Computed values

- H-covered Ge(111), neutral Si atom on Ge's site, 1.25 nm² cell: RPBE//r2SCAN+rVV10 (remark: r2SCAN+rVV10 missed its lab check) segregation energy from the eighth atomic layer to the top atomic layer (negative if favourable) -0.15 eV, segregation energy from the eighth atomic layer to the second atomic layer (negative if favourable) -0.02 eV, segregation energy from the eighth atomic layer to the third atomic layer (negative if favourable) -0.01 eV, segregation energy from the eighth atomic layer to the fourth atomic layer (negative if favourable) 0.00 eV
- hydrogen-covered germanium (111) surface, neutral Ga atom on Ge's site, cell cross-section 1.25 nm² parallel to the surface: r2SCAN+rVV10 (remark: this method missed its lab check) segregation energy from the eighth atomic layer to the top atomic layer (negative if favourable) 0.22 eV, segregation energy from the eighth atomic layer to the second atomic layer (negative if favourable) 0.11 eV, segregation energy from the eighth atomic layer to the third atomic layer (negative if favourable) 0.03 eV, segregation energy from the eighth atomic layer to the fourth atomic layer (negative if favourable) 0.03 eV, segregation energy from the eighth atomic layer to the top atomic layer, with that site's H gone to the gas as ½ H2 (negative if favourable) 0.28 eV
- H-covered diamond(111), neutral Ge atom on C's site, calculated in a cell of 0.88 square nanometers: r2SCAN+rVV10 (remark: this method missed its lab check) segregation energy from the eighth atomic layer to the top atomic layer (negative if favourable) -2.70 eV, segregation energy from the eighth atomic layer to the second atomic layer (negative if favourable) -1.89 eV, segregation energy from the eighth atomic layer to the third atomic layer (negative if favourable) -0.74 eV, segregation energy from the eighth atomic layer to the fourth atomic layer (negative if favourable) -0.15 eV